Calculated properties

compound & symmetry & case & theory & result \\
\hline
Cd5SSe4 & I-4m2 & - & hybrid DFT (HSE06) & calculated smallest direct gap 1.553 eV \\
Mn3Pt2Ni5 & Pmmm & (110) surface, 8.4 Å film & hybrid DFT (HSE06) & density of states within about 0.2 eV of the Fermi level 0.237 states/eV per atom; spin polarisation near the Fermi level -33.18 %; largest spin moment on one atom 4.218 μB \\